Relaxed structures from a DFT study of Zn on Al's site in YAl3N4 (Cm)

They can include metastable forms and reference structures, such as a clean host or a free molecule. Learned potentials proposed many of the starting structures, and made any amorphous part.

A periodic cell (Al53N72Y18Zn, charge +2, atomic moments summing to 0.7 μB), relaxed in r2SCAN:
144
Lattice="-6.4205 -3.2708 -10.0826 -5.9223 -11.4476 0.0128 -11.8446 6.5415 0.0256" pbc="T T T"
Y -12.33 -1.649 -10.06
Y -18.25 3.244 -10.031
N -18.124 -1.718 -8.752
N -18.123 1.508 -8.802
N -12.247 -13.102 -8.654
N -12.225 -9.856 -8.737
N -18.138 -8.238 -8.72
N -12.163 -6.545 -8.735
N -18.112 -4.956 -8.745
N -12.136 -3.294 -8.719
N -12.221 0.009 -8.735
N -15.451 -9.817 -8.597
N -21.429 -8.199 -8.597
N -9.532 -8.222 -8.643
N -15.44 -6.558 -8.607
N -21.396 -4.923 -8.649
N -15.435 -3.288 -8.618
N -9.527 -1.604 -8.574
N -15.447 -0.033 -8.604
N -9.433 -4.925 -8.536
Al -16.398 1.58 -8.16
Al -10.509 -9.827 -7.995
Al -16.431 -8.19 -7.976
Al -10.479 -6.582 -7.967
Al -16.408 -4.933 -7.998
Al -10.462 -3.294 -7.963
Al -16.421 -1.686 -7.997
Al -10.556 0.056 -7.958
Al -22.332 -6.52 -7.933
Al -7.844 -1.195 -7.854
Al -7.704 -5.271 -7.708
Al -19.62 -1.802 -7.658
Al -13.696 -9.73 -7.62
Al -19.615 -8.22 -7.606
Al -13.653 -6.518 -7.623
Al -19.603 -4.966 -7.648
Al -13.656 -3.283 -7.638
Al -13.677 -0.017 -7.599
N -19.469 -6.582 -6.666
N -13.569 -11.353 -6.571
N -13.556 -8.132 -6.629
N -7.682 -6.793 -6.632
N -13.486 -4.886 -6.643
N -19.47 -3.38 -6.628
N -13.5 -1.671 -6.65
N -13.662 1.614 -6.579
N -6.777 -4.213 -6.316
N -5.539 -4.857 -6.174
N -11.052 -9.742 -6.126
N -17.002 -8.211 -6.117
N -11.037 -6.535 -6.117
N -16.947 -4.947 -6.129
N -10.871 -3.268 -6.081
N -16.943 -1.692 -6.114
N -4.996 -1.397 -6.129
N -11.09 0.021 -6.115
Al -11.917 -11.34 -5.564
Al -11.944 -8.139 -5.599
Al -6.124 -6.758 -5.572
Al -17.852 -6.565 -5.633
Al -11.873 -4.878 -5.6
Al -17.849 -3.341 -5.607
Al -11.887 -1.664 -5.605
Al -12.008 1.633 -5.578
Y -8.779 -3.296 -5.206
Y -15.007 -4.907 -5.056
Zn -5.833 -2.82 -5.135
Y -15.321 1.663 -5.106
Y -9.117 -9.797 -5.039
Y -15.068 -8.178 -5.03
Y -20.857 -6.504 -4.976
Y -9.147 -6.537 -5
Y -14.989 -1.637 -5.036
Y -9.178 -0.008 -5.005
N -8.943 -4.797 -3.751
N -8.942 -1.738 -3.767
N -14.909 0.072 -3.756
N -8.963 -11.407 -3.652
N -8.959 -8.17 -3.667
N -14.903 -6.532 -3.69
N -14.881 -3.28 -3.696
N -8.953 1.635 -3.698
N -14.94 3.218 -3.713
N -12.22 -8.164 -3.561
N -18.188 -6.552 -3.579
N -6.311 -6.546 -3.594
N -12.207 -4.902 -3.581
N -18.141 -3.277 -3.57
N -12.228 -1.635 -3.595
N -12.209 1.64 -3.56
N -6.299 0.014 -3.546
N -6.29 -3.233 -3.268
Al -13.192 -6.531 -2.958
Al -13.176 -3.275 -2.959
Al -13.196 0.026 -2.988
Al -13.217 3.236 -2.977
Al -7.256 -8.192 -2.941
Al -19.095 -4.895 -2.916
Al -7.267 -4.884 -2.905
Al -7.298 -1.613 -2.878
Al -7.261 1.65 -2.945
Al -10.46 -8.162 -2.58
Al -16.395 -6.537 -2.594
Al -10.434 -4.863 -2.617
Al -16.374 -3.279 -2.609
Al -10.438 -1.677 -2.633
Al -16.351 0.007 -2.589
Al -4.523 0.016 -2.567
Al -10.446 1.63 -2.606
Al -4.479 -3.266 -2.491
N -10.306 -0.017 -1.655
N -10.325 -9.784 -1.568
N -10.297 -6.512 -1.629
N -16.292 -4.897 -1.59
N -4.403 -4.941 -1.584
N -10.325 -3.265 -1.599
N -16.217 -1.635 -1.648
N -4.362 -1.605 -1.554
N -10.312 3.272 -1.632
N -7.777 -8.178 -1.052
N -13.764 -6.533 -1.082
N -7.842 -4.912 -1.068
N -13.75 -3.285 -1.089
N -7.863 -1.616 -1.053
N -13.742 -0.01 -1.114
N -1.881 0.014 -1.071
N -7.826 1.64 -1.079
N -13.789 3.254 -1.097
Al -8.697 -9.801 -0.606
Al -8.708 -6.542 -0.563
Al -14.656 -4.905 -0.601
Al -8.729 -3.27 -0.555
Al -14.618 -1.645 -0.599
Al -2.758 -1.629 -0.575
Al -8.729 0.008 -0.572
Al -14.646 1.594 -0.554
Al -8.711 3.269 -0.605
Y -11.837 3.152 -0.084
Y -5.804 -8.202 -0.035
Y -11.821 -6.562 -0.031
Y -5.909 -4.917 0.011
Y -11.828 -3.327 0.004
Y -5.916 -1.646 -0.003
Y -11.806 -0.079 -0.045

A periodic cell (Al26N36Y9Zn, charge +3), relaxed in r2SCAN with forces of up to 0.61 eV/Å left:
72
Lattice="0 -9.8123 0 9.1326 0 5.0285 -8.6343 -4.9061 5.0669" pbc="T T T"
N 0.111 -4.981 1.296
N 0.093 -8.287 1.407
N 0.243 -1.798 1.385
Al 2.054 -1.691 1.612
Al 1.833 -4.917 2.043
Al 1.864 -8.166 2.1
Al -1.453 -7.841 2.19
Al -1.394 -4.971 2.392
Al -1.298 -1.997 2.39
N 4.746 -8.128 3.343
N -1.211 -6.562 3.446
N 4.724 -4.915 3.421
N -1.314 -3.48 3.488
N 4.584 -1.638 3.486
N -0.46 -10.665 3.832
N 1.465 -7.95 3.946
N 1.29 -4.843 3.924
N -4.656 -3.259 3.921
N -4.48 -9.812 3.957
N 7.17 -9.818 3.962
N -4.625 -6.491 3.982
N 7.133 -3.209 3.993
N 0.573 -11.287 4.25
Al -5.411 -8.195 4.435
Al 6.342 -8.156 4.367
Al -5.534 -4.861 4.415
Al -5.458 -11.415 4.476
Al 0.433 -6.474 4.461
Al 6.311 -4.909 4.47
Al 6.236 -1.619 4.5
Al 0.21 -3.486 4.56
Y 2.873 -11.41 4.93
Y -2.434 -9.77 4.894
Y -8.526 -11.545 5.015
Y 3.226 -4.868 5.015
Y -2.801 -13.062 5.102
Zn 0.584 -9.214 5.069
Y 3.369 -8.13 5.056
Y -2.699 -6.513 5.068
Y 9.073 -0.107 5.06
N -2.54 -11.308 6.324
N 3.366 -9.879 6.321
N 3.347 -3.155 6.299
N -2.572 -8.22 6.35
N 3.338 -6.479 6.397
N -2.567 -4.899 6.43
N -5.833 -11.448 6.475
N -5.744 -8.234 6.464
N 5.975 -8.154 6.487
N 0.087 -6.515 6.523
N -5.805 -4.899 6.499
N 5.991 -4.904 6.476
N 0.097 -3.238 6.518
N 6.128 -1.628 6.579
N 0.1 -9.719 6.879
Al 5.061 -9.86 7.105
Al 5.037 -3.243 7.104
Al -0.873 -11.385 7.186
Al -0.935 -8.112 7.228
Al 5.005 -6.469 7.155
Al -0.873 -4.904 7.173
Al -4.047 -11.386 7.448
Al -4.018 -8.208 7.511
Al 1.87 -6.515 7.498
Al -4.039 -4.907 7.538
Al 1.917 -3.236 7.495
Al 1.953 -9.783 7.555
N 2.087 -11.417 8.473
N 2.108 -8.145 8.493
N 1.946 -4.861 8.501
N -1.384 -11.441 9.041
Y 0.506 -8.285 9.978

A periodic cell (Al26N36Y9Zn, charge +3), relaxed in HSE06:
72
Lattice="0 -9.8123 0 9.1326 0 5.0285 -8.6343 -4.9061 5.0669" pbc="T T T"
Y -0.036 -9.789 0.095
N 0.173 -8.073 1.293
N 0.149 -4.79 1.297
N 0.351 -1.59 1.575
Al 2.15 -1.574 1.662
Al 1.919 -8.033 2.001
Al 1.847 -4.828 2.063
Al -1.411 -8.029 2.312
Al -1.334 -4.832 2.425
Al -1.326 -1.653 2.468
N -1.481 -9.717 3.17
N 4.702 -8.176 3.423
N -1.196 -6.462 3.392
N 4.724 -4.926 3.412
N -1.209 -3.225 3.535
N 4.573 -1.67 3.481
Zn 0.347 -9.474 3.818
N 1.448 -7.913 3.824
N -4.711 -9.821 3.876
N -4.642 -3.288 3.895
N -4.584 -6.512 3.957
N 1.297 -4.777 3.962
N 7.193 -3.254 3.97
N 7.162 -0.059 4.018
Al 0.425 -6.463 4.391
Al -5.508 -4.896 4.405
Al 6.29 -8.186 4.469
Al -5.439 -8.113 4.497
Al 6.316 -4.923 4.45
Al 6.22 -1.65 4.526
Al -5.485 -11.541 4.551
Al 0.232 -3.433 4.734
Y 2.915 -11.426 4.979
Y -2.716 -9.875 4.992
Y -2.659 -6.586 5.015
Y 3.24 -4.907 5.027
N 0.568 -11.069 5.078
Y 3.238 -8.189 5.065
Y -8.61 -8.052 5.07
Y -2.796 -3.394 5.052
N 0.009 -10.574 6.071
N -2.603 -11.534 6.336
N 3.558 -9.927 6.284
N 3.303 -3.21 6.314
N -2.56 -8.248 6.365
N 6.003 -8.098 6.419
N 3.34 -6.531 6.393
N -2.547 -5.015 6.432
N -5.778 -11.364 6.481
N -5.716 -8.162 6.465
N 0.11 -6.596 6.54
N 6.015 -4.875 6.469
N -5.715 -4.811 6.452
N 6.119 -1.703 6.483
N 0.065 -3.485 6.666
Al 5.29 -9.829 7.032
Al 5.056 -6.499 7.095
Al 5.035 -3.241 7.058
Al -1.009 -11.803 7.212
Al -1.03 -7.914 7.246
Al -0.886 -5.015 7.239
Al -4.045 -11.452 7.506
Al -4.015 -8.206 7.529
Al 1.886 -6.57 7.511
Al 1.902 -3.325 7.542
Al -4.007 -4.914 7.55
Al 2.696 -9.853 7.87
N 2.083 -11.488 8.5
N 2.074 -8.209 8.524
N 1.96 -4.957 8.552
N -1.433 -11.482 9.006
Y 0.528 -11.347 10.025

A periodic cell (Al26N36Y9Zn, charge +2, net moment 1 μB), relaxed in HSE06 with forces of up to 0.42 eV/Å left:
72
Lattice="0 -9.8123 0 9.1326 0 5.0285 -8.6343 -4.9061 5.0669" pbc="T T T"
N 0.139 -1.784 1.247
N 0.105 -4.973 1.306
N 0.088 -8.243 1.397
Al 1.86 -1.676 1.89
Al 1.85 -8.154 2.115
Al 1.822 -4.902 2.064
Al -1.45 -7.821 2.194
Al -1.385 -4.95 2.411
Al -1.299 -1.953 2.364
N 4.732 -8.138 3.355
N 4.715 -4.919 3.429
N -1.223 -6.552 3.466
N -1.296 -3.439 3.481
N 4.614 -1.644 3.475
N -0.378 -10.69 3.752
N 0.86 -11.32 3.917
N 1.282 -4.833 3.946
N -4.467 -9.8 3.983
N 7.175 -9.813 3.959
N 1.447 -7.941 3.962
N -4.622 -6.492 3.999
N -4.648 -3.268 3.955
N 7.134 -3.225 3.975
Al 6.334 -8.159 4.369
Al -5.448 -11.412 4.491
Al -5.431 -8.175 4.492
Al 0.426 -6.465 4.487
Al -5.544 -4.879 4.475
Al 6.308 -4.911 4.469
Al 0.261 -3.385 4.533
Al 6.251 -1.622 4.491
Y 2.945 -11.413 4.936
Y -2.396 -9.818 4.894
Y -8.525 -11.514 5.015
Zn 0.586 -9.347 4.965
Y 3.22 -4.875 5.022
Y 9.091 -0.06 5.033
Y -2.773 -13.083 5.099
Y 3.347 -8.12 5.055
Y -2.71 -6.532 5.08
N -2.55 -11.332 6.33
N 3.364 -9.859 6.32
N -2.578 -8.258 6.332
N 3.345 -3.178 6.309
N 3.341 -6.481 6.396
N -2.583 -4.911 6.427
N -5.837 -11.436 6.488
N -5.805 -8.189 6.526
N 5.978 -8.15 6.502
N 0.078 -6.52 6.533
N -5.866 -4.912 6.541
N 5.995 -4.902 6.491
N 0.087 -3.238 6.52
N 6.094 -1.623 6.587
N 0.112 -9.741 6.839
Al 5.045 -9.847 7.119
Al 5.027 -3.246 7.123
Al -0.867 -11.4 7.177
Al -0.932 -8.133 7.206
Al 5.001 -6.469 7.169
Al -0.876 -4.896 7.164
Al -4.052 -11.392 7.453
Al 1.955 -9.787 7.547
Al -4.033 -8.212 7.503
Al 1.881 -6.521 7.51
Al -4.068 -4.915 7.527
Al 1.919 -3.243 7.497
N 2.096 -11.42 8.482
N 2.117 -8.155 8.493
N 1.966 -4.867 8.498
N -1.384 -11.445 9.042
Y 0.505 -8.296 9.958

A periodic cell (Al26N36Y9Zn, charge +1), relaxed in HSE06:
72
Lattice="0 -9.8123 0 9.1326 0 5.0285 -8.6343 -4.9061 5.0669" pbc="T T T"
N 0.115 -1.763 1.233
N 0.119 -4.973 1.298
N 0.114 -8.229 1.365
Al 1.803 -1.641 1.965
Al 1.858 -8.142 2.102
Al 1.826 -4.891 2.068
Al -1.41 -7.904 2.234
Al -1.378 -4.973 2.394
Al -1.29 -1.908 2.409
N 4.725 -8.137 3.373
N 4.702 -4.904 3.435
N -1.29 -3.476 3.444
N -1.212 -6.574 3.455
N 4.616 -1.632 3.476
N -0.513 -10.705 3.836
N 0.886 -11.362 3.867
N 1.447 -7.937 3.949
N 1.284 -4.827 3.949
N -4.475 -9.798 3.984
N 7.177 -9.809 3.957
N -4.612 -6.497 3.998
N -4.627 -3.267 3.964
N 7.135 -3.226 3.974
Al 6.331 -8.158 4.381
Al -5.442 -11.412 4.496
Al -5.435 -8.171 4.509
Al 0.431 -6.461 4.477
Al -5.529 -4.878 4.489
Al 6.301 -4.907 4.465
Al 0.27 -3.329 4.501
Al 6.253 -1.621 4.499
Y 2.936 -11.42 4.935
Y -2.382 -9.84 4.896
Zn 0.556 -9.403 4.883
Y 3.215 -4.884 5.032
Y 9.103 -0.054 5.019
Y -2.725 -13.055 5.082
Y 3.325 -8.135 5.054
Y -2.696 -6.528 5.076
N 3.361 -9.869 6.324
N -2.575 -8.242 6.336
N 3.351 -3.187 6.314
N -2.569 -11.338 6.363
N 3.352 -6.501 6.397
N -2.587 -4.894 6.416
N 0.081 -13.047 6.525
N -5.829 -11.424 6.492
N -5.821 -8.166 6.54
N 5.999 -8.168 6.51
N 0.084 -6.513 6.534
N -5.862 -4.898 6.532
N 5.992 -4.915 6.481
N 6.086 -1.628 6.582
N 0.12 -9.737 6.83
Al 5.046 -9.856 7.124
Al 5.04 -3.248 7.125
Al -0.872 -11.394 7.164
Al -0.925 -8.136 7.201
Al 5.018 -6.488 7.165
Al -0.88 -4.887 7.158
Al -4.058 -11.388 7.464
Al 1.947 -9.788 7.545
Al -4.04 -8.197 7.499
Al 1.89 -6.525 7.512
Al -4.073 -4.906 7.519
Al 1.919 -3.242 7.495
N 2.1 -11.425 8.487
N 2.115 -8.155 8.499
N 1.988 -4.87 8.491
N -1.398 -11.44 9.037
Y 0.589 -11.503 10.032
Y 0.503 -8.282 9.972

A periodic cell (Al26N36Y9Zn, charge -1), relaxed in HSE06:
72
Lattice="0 -9.8123 0 9.1326 0 5.0285 -8.6343 -4.9061 5.0669" pbc="T T T"
Y 0.016 0 0.009
N 0.154 -8.158 1.322
N 0.148 -4.908 1.325
N 0.154 -1.655 1.322
Al 1.864 -8.146 2.078
Al 1.856 -4.905 2.069
Al 1.864 -1.663 2.078
Al -1.346 -8.175 2.42
Al -1.331 -4.909 2.443
Al -1.346 -1.642 2.419
N -1.33 -9.815 3.318
N 4.705 -8.183 3.424
N -1.223 -6.544 3.427
N 4.704 -4.908 3.432
N -1.222 -3.273 3.426
N 4.705 -1.634 3.423
N 1.372 -8.041 3.903
N 1.273 -4.903 3.934
N 1.372 -1.764 3.904
N -4.595 -9.81 3.986
N -4.613 -6.535 3.968
N 7.191 -6.55 3.966
N -4.612 -3.274 3.968
N 7.192 -3.26 3.966
Zn 0.43 -9.81 4.438
Al 0.41 -6.534 4.437
Al 0.41 -3.274 4.437
Al -5.494 -11.443 4.487
Al -5.496 -8.18 4.488
Al 6.311 -8.178 4.46
Al -5.511 -4.905 4.482
Al 6.314 -4.905 4.464
Al 6.311 -1.632 4.459
Y 3.217 -11.44 5.049
Y -2.643 -9.814 5.045
Y 3.215 -8.189 5.049
Y 3.187 -4.909 5.022
Y -2.688 -6.543 5.055
Y -2.688 -3.27 5.054
N -2.558 -11.452 6.398
N 3.362 -9.814 6.415
N -2.558 -8.175 6.398
N 3.356 -6.532 6.377
N -2.562 -4.907 6.395
N 3.355 -3.285 6.376
N -5.797 -11.434 6.503
N -5.797 -8.189 6.503
N 6.005 -8.161 6.472
N 0.106 -6.541 6.524
N -5.816 -4.905 6.513
N 6.027 -4.906 6.497
N 0.106 -3.27 6.524
N 6.005 -1.651 6.47
N 0.093 -9.811 6.716
Al 5.085 -9.812 7.14
Al 5.06 -6.536 7.118
Al -0.855 -4.906 7.146
Al 5.06 -3.276 7.117
Al -0.86 -11.436 7.168
Al -0.86 -8.187 7.168
Al -4.041 -11.449 7.504
Al 1.877 -9.815 7.523
Al -4.041 -8.18 7.504
Al 1.887 -6.543 7.499
Al -4.05 -4.908 7.502
Al 1.887 -3.274 7.499
N 2.032 -11.464 8.502
N 2.031 -8.166 8.501
N 2.004 -4.909 8.491
N -1.418 -4.904 9.019
Y 0.506 -11.443 10.071
Y 0.507 -8.183 10.072

A periodic cell (Al26N36Y9Zn, net moment 1 μB), relaxed in HSE06 with forces of up to 0.30 eV/Å left:
72
Lattice="0 -9.8123 0 9.1326 0 5.0285 -8.6343 -4.9061 5.0669" pbc="T T T"
Y 0.012 -9.813 0.015
N 0.141 -8.158 1.341
N 0.128 -4.908 1.329
N 0.142 -1.657 1.337
Al 1.866 -8.145 2.089
Al 1.839 -4.905 2.075
Al 1.866 -1.665 2.088
Al -1.381 -8.09 2.369
Al -1.348 -4.909 2.449
Al -1.378 -1.727 2.369
N -1.217 -9.814 3.21
N 4.706 -8.172 3.411
N -1.244 -6.543 3.447
N 4.704 -4.908 3.444
N -1.242 -3.274 3.446
N 4.708 -1.643 3.412
N 1.359 -8.046 3.917
N 1.255 -4.903 3.939
N 1.358 -1.759 3.917
N -4.517 -9.811 3.996
N -4.624 -6.53 3.975
N 7.204 -6.546 3.971
N -4.622 -3.279 3.974
N 7.203 -3.261 3.971
Al 6.311 -8.174 4.447
Al 6.311 -1.635 4.447
Al -5.474 -11.433 4.491
Zn 0.524 -9.81 4.512
Al -5.476 -8.19 4.491
Al 0.397 -6.53 4.457
Al -5.524 -4.904 4.488
Al 6.313 -4.904 4.476
Al 0.397 -3.278 4.457
Y -2.526 -9.815 5.031
Y 3.23 -8.171 5.045
Y 3.181 -4.907 5.022
Y 3.23 -1.643 5.044
Y -2.711 -13.08 5.075
Y -2.714 -6.541 5.076
N -2.566 -11.413 6.39
N 3.351 -9.814 6.402
N -2.567 -8.213 6.39
N 3.348 -6.528 6.382
N -2.564 -4.905 6.408
N 3.349 -3.287 6.38
N -5.812 -11.431 6.505
N -5.811 -8.192 6.506
N 5.996 -8.159 6.482
N 0.094 -6.545 6.531
N -5.835 -4.905 6.525
N 6.022 -4.906 6.507
N 0.096 -3.264 6.532
N 5.999 -1.651 6.482
N 0.078 -9.81 6.682
Al 5.056 -9.812 7.129
Al 5.044 -6.523 7.13
Al 5.046 -3.289 7.129
Al -0.862 -11.441 7.178
Al -0.863 -8.181 7.178
Al -0.855 -4.904 7.154
Al -4.053 -11.429 7.5
Al 1.872 -9.815 7.515
Al -4.053 -8.199 7.501
Al 1.884 -6.547 7.505
Al -4.057 -4.908 7.506
Al 1.885 -3.271 7.505
N 2.047 -11.449 8.498
N 2.046 -8.181 8.498
N 1.99 -4.909 8.498
N -1.421 -4.903 9.028
Y 0.528 -11.44 10.067
Y 0.526 -8.19 10.068

A periodic cell (Al26N36Y9Zn, charge +3, net moment 2 μB), relaxed in HSE06 with forces of up to 0.25 eV/Å left:
72
Lattice="0 -9.8123 0 9.1326 0 5.0285 -8.6343 -4.9061 5.0669" pbc="T T T"
Y 0.041 -3.146 0.022
Y -0.042 -9.785 0.111
N 0.168 -8.066 1.293
N 0.142 -4.804 1.292
N 0.349 -1.578 1.608
Al 2.155 -1.575 1.695
Al 1.915 -8.042 2.01
Al 1.839 -4.838 2.067
Al -1.426 -8.009 2.293
Al -1.349 -4.849 2.415
Al -1.354 -1.679 2.457
N -1.563 -9.723 3.106
N 4.691 -8.174 3.434
N -1.204 -6.47 3.398
N 4.72 -4.92 3.42
N -1.245 -3.253 3.51
N 4.581 -1.667 3.478
Zn 0.297 -9.537 3.697
N 1.415 -7.979 3.833
N -4.685 -9.814 3.921
N -4.641 -3.292 3.911
N -4.59 -6.506 3.959
N 1.285 -4.795 3.957
N 7.2 -3.229 4.001
N 7.165 -0.037 4.02
Al 0.418 -6.49 4.39
Al -5.516 -4.893 4.416
Al 6.289 -8.162 4.459
Al -5.432 -8.112 4.516
Al 6.317 -4.91 4.45
Al 6.223 -1.632 4.535
Al -5.468 -11.535 4.573
Al 0.224 -3.416 4.674
N 0.66 -11.182 4.93
Y -2.665 -9.893 5.017
Y -2.669 -6.593 5.018
Y 3.226 -4.909 5.025
Y 2.983 -11.415 5.052
Y 3.222 -8.189 5.076
Y -2.802 -3.416 5.057
N 0.076 -10.63 5.923
N -2.644 -11.556 6.342
N 3.61 -9.885 6.326
N 3.314 -3.238 6.341
N -2.543 -8.253 6.381
N 6.005 -8.064 6.404
N 3.328 -6.526 6.391
N -2.542 -5.032 6.441
N -5.793 -11.368 6.503
N -5.72 -8.162 6.478
N 6.013 -4.88 6.463
N -5.715 -4.813 6.459
N 6.102 -1.712 6.475
N 0.112 -6.578 6.555
N 0.059 -3.444 6.638
Al 5.344 -9.806 7.076
Al 5.045 -6.491 7.09
Al 5.042 -3.256 7.075
Al -1.027 -11.757 7.172
Al -0.878 -4.979 7.239
Al -1.063 -7.829 7.295
Al -4.067 -11.451 7.517
Al -4.019 -8.206 7.534
Al 1.887 -6.564 7.522
Al -4.004 -4.912 7.558
Al 1.902 -3.314 7.551
Al 2.717 -9.844 7.889
N 2.11 -11.482 8.51
N 2.08 -8.203 8.54
N 1.947 -4.948 8.561
N -1.424 -11.455 8.975
Y 0.534 -11.348 10.004

A periodic cell (Al26N36Y9Zn, charge +2, net moment 1 μB), relaxed in DD-RSH-CAM with forces of up to 0.31 eV/Å left:
72
Lattice="0 -9.8123 0 9.1326 0 5.0285 -8.6343 -4.9061 5.0669" pbc="T T T"
N 0.136 -1.774 1.242
N 0.104 -4.963 1.305
N 0.084 -8.226 1.39
Al 1.853 -1.671 1.893
Al 1.844 -8.147 2.114
Al 1.818 -4.897 2.064
Al -1.452 -7.801 2.184
Al -1.38 -4.942 2.413
Al -1.294 -1.959 2.362
N 4.736 -8.141 3.355
N 4.716 -4.92 3.429
N -1.221 -6.546 3.462
N -1.292 -3.437 3.481
N 4.62 -1.643 3.475
N -0.37 -10.71 3.748
N 0.869 -11.333 3.918
N 1.281 -4.832 3.948
N -4.475 -9.801 3.983
N 1.455 -7.931 3.961
N -4.622 -6.492 3.997
N -4.647 -3.269 3.957
N 7.134 -3.227 3.976
N 7.177 -0.001 3.957
Al 6.335 -8.161 4.361
Al -5.454 -11.416 4.489
Al -5.436 -8.172 4.489
Al 0.428 -6.464 4.478
Al -5.544 -4.88 4.473
Al 6.306 -4.911 4.467
Al 0.263 -3.384 4.532
Al 6.255 -1.623 4.486
Y 2.956 -11.417 4.938
Y -2.412 -9.819 4.905
Y -8.528 -11.499 5.01
Zn 0.596 -9.365 4.965
Y 3.217 -4.876 5.023
Y 9.093 -0.047 5.033
Y -2.771 -13.091 5.098
Y 3.351 -8.118 5.053
Y -2.708 -6.54 5.076
N -2.55 -11.34 6.331
N 3.359 -9.856 6.32
N -2.577 -8.259 6.336
N 3.345 -3.183 6.311
N 3.342 -6.482 6.395
N -2.586 -4.918 6.422
N -5.836 -11.43 6.49
N -5.808 -8.183 6.53
N 5.979 -8.148 6.506
N 0.077 -6.524 6.535
N -5.87 -4.909 6.543
N 5.996 -4.902 6.495
N 0.083 -3.243 6.522
N 6.093 -1.625 6.591
N 0.109 -9.744 6.856
Al 5.042 -9.847 7.121
Al 5.024 -3.248 7.125
Al -0.869 -11.403 7.18
Al -0.933 -8.139 7.21
Al 4.998 -6.466 7.169
Al -0.882 -4.901 7.161
Al -4.048 -11.394 7.456
Al -4.033 -8.212 7.505
Al 1.887 -6.523 7.51
Al -4.065 -4.916 7.525
Al 1.922 -3.248 7.498
Al 1.956 -9.79 7.553
N 2.097 -11.423 8.482
N 2.116 -8.156 8.494
N 1.972 -4.87 8.499
N -1.388 -11.447 9.042
Y 0.504 -8.286 9.958

A periodic cell (Al26N36Y9Zn, charge +1), relaxed in DD-RSH-CAM with forces of up to 0.10 eV/Å left:
72
Lattice="0 -9.8123 0 9.1326 0 5.0285 -8.6343 -4.9061 5.0669" pbc="T T T"
N 0.112 -1.756 1.231
N 0.118 -4.966 1.295
N 0.11 -8.213 1.359
Al 1.795 -1.639 1.966
Al 1.852 -8.135 2.101
Al 1.822 -4.887 2.067
Al -1.411 -7.883 2.223
Al -1.374 -4.967 2.394
Al -1.285 -1.911 2.412
N 4.729 -8.141 3.373
N 4.704 -4.906 3.436
N -1.288 -3.477 3.443
N -1.21 -6.568 3.452
N 4.622 -1.633 3.477
N -0.518 -10.72 3.838
N 0.884 -11.369 3.87
N 1.454 -7.925 3.947
N 1.284 -4.825 3.949
N -4.48 -9.8 3.983
N 7.179 -9.809 3.955
N -4.612 -6.497 3.998
N -4.626 -3.268 3.965
N 7.135 -3.228 3.974
Al 6.332 -8.159 4.372
Al -5.444 -11.415 4.494
Al -5.439 -8.169 4.506
Al 0.433 -6.458 4.469
Al -5.529 -4.879 4.487
Al 6.3 -4.908 4.463
Al 0.27 -3.33 4.497
Al 6.257 -1.622 4.495
Y 2.944 -11.421 4.938
Y -2.39 -9.849 4.903
Zn 0.559 -9.414 4.878
Y 3.213 -4.886 5.032
Y 9.105 -0.045 5.021
Y -2.723 -13.062 5.081
Y 3.327 -8.133 5.052
Y -2.694 -6.537 5.073
N 3.358 -9.865 6.324
N -2.572 -8.246 6.338
N 3.351 -3.19 6.315
N -2.569 -11.347 6.365
N 3.352 -6.5 6.397
N -2.59 -4.902 6.412
N -5.827 -11.42 6.494
N -5.823 -8.163 6.545
N 5.999 -8.164 6.513
N 0.082 -6.516 6.536
N -5.866 -4.895 6.538
N 5.993 -4.915 6.484
N 0.079 -3.239 6.527
N 6.085 -1.63 6.585
N 0.118 -9.739 6.845
Al 5.044 -9.856 7.126
Al 5.037 -3.249 7.126
Al -0.873 -11.397 7.166
Al -0.926 -8.141 7.204
Al 5.014 -6.484 7.165
Al -0.885 -4.891 7.156
Al -4.054 -11.391 7.466
Al 1.948 -9.79 7.548
Al -4.036 -8.199 7.5
Al 1.896 -6.526 7.514
Al -4.069 -4.908 7.519
Al 1.923 -3.246 7.496
N 2.103 -11.427 8.485
N 2.115 -8.157 8.5
N 1.991 -4.872 8.493
N -1.4 -11.442 9.036
Y 0.589 -11.49 10.025
Y 0.503 -8.273 9.973

A periodic cell (Al26N36Y9Zn, charge -1), relaxed in DD-RSH-CAM:
72
Lattice="0 -9.8123 0 9.1326 0 5.0285 -8.6343 -4.9061 5.0669" pbc="T T T"
N 0.152 -8.16 1.324
N 0.148 -4.908 1.323
N 0.152 -1.654 1.323
Al 1.863 -8.143 2.077
Al 1.853 -4.905 2.066
Al 1.862 -1.666 2.077
Al -1.347 -8.178 2.42
Al -1.326 -4.91 2.443
Al -1.347 -1.64 2.419
N -1.341 -9.815 3.318
N 4.711 -8.183 3.423
N -1.219 -6.545 3.426
N 4.707 -4.908 3.434
N -1.218 -3.273 3.425
N 4.711 -1.634 3.422
N 1.383 -8.031 3.901
N 1.274 -4.902 3.932
N 1.382 -1.774 3.902
N -4.603 -9.809 3.982
N 7.19 -6.55 3.968
N -4.611 -6.536 3.968
N -4.611 -3.273 3.968
N 7.191 -3.259 3.968
Zn 0.428 -9.81 4.436
Al 0.413 -6.532 4.43
Al 0.413 -3.275 4.43
Al -5.497 -11.444 4.484
Al -5.499 -8.178 4.485
Al 6.312 -8.178 4.458
Al -5.51 -4.905 4.479
Al 6.314 -4.905 4.462
Al 6.312 -1.632 4.456
Y 3.223 -11.442 5.048
Y -2.657 -9.815 5.043
Y 3.222 -8.187 5.048
Y 3.186 -4.909 5.021
Y -2.684 -6.543 5.054
Y -8.616 -4.907 5.075
Y -2.684 -3.269 5.053
N -2.558 -11.451 6.396
N 3.354 -9.814 6.41
N -2.558 -8.177 6.396
N 3.354 -6.53 6.377
N -2.562 -4.907 6.393
N 3.354 -3.287 6.376
N -5.796 -11.433 6.503
N -5.797 -8.189 6.504
N 5.999 -8.161 6.473
N 0.105 -6.541 6.53
N -5.816 -4.905 6.516
N 6.025 -4.906 6.5
N 0.104 -3.269 6.53
N 5.999 -1.651 6.471
N 0.09 -9.811 6.736
Al 5.075 -9.812 7.138
Al 5.056 -6.535 7.117
Al -0.858 -4.905 7.146
Al 5.056 -3.277 7.117
Al -0.865 -11.435 7.172
Al -0.865 -8.188 7.171
Al -4.036 -11.449 7.504
Al 1.878 -9.816 7.527
Al -4.035 -8.181 7.504
Al 1.891 -6.543 7.501
Al -4.044 -4.909 7.502
Al 1.891 -3.275 7.501
N 2.033 -11.466 8.504
N 2.032 -8.165 8.504
N 2.009 -4.909 8.493
N -1.417 -4.904 9.02
Y 0.505 -11.444 10.071
Y 0.506 -8.182 10.072
